{"compound": "Ca3MnReS7", "space_group": "I4mm", "method": "DFT-PBEsol", "remark": "doubtful", "net spin moment [Bohr magnetons per atom]": 0.3}
{"compound": "hexagonal BaVS3", "space_group": "P63/mmc", "method": "DFT-PBE", "net spin moment [Bohr magnetons per atom]": 0.2}
{"compound": "CoZnO2 (cobalt zinc oxide)", "space_group": "P3m1", "system": "+2.4% (0001) biaxial strain, out-of-plane dimension fixed", "method": "DFT-PBEsol", "net spin moment [Bohr magnetons per atom]": 0.7}
{"compound": "K2NiO6Si2", "space_group": "Fdd2", "method": "PBE+U", "net spin moment [Bohr magnetons per atom]": 0.2}
{"compound": "AlB2-type chromium diboride", "system": "pressurized to 4 GPa", "method": "RPBE", "net spin moment [Bohr magnetons per atom]": 0.5}
{"compound": "Li3AuNi2O4", "space_group": "Fddd", "method": "DFT-r2SCAN", "net spin moment [Bohr magnetons per atom]": 0.0}
{"compound": "NbMo2CrN4", "space_group": "P2/m", "system": "+1.5% biaxial strain in the (100) plane", "method": "DFT (LDA)", "net spin moment [Bohr magnetons per atom]": 0.0}
{"compound": "CsMnI3", "space_group": "P63/mmc", "system": "+3.6% shear strain between [1-100] and [0001]", "method": "DFT (LDA)", "net spin moment [Bohr magnetons per atom]": 0.0}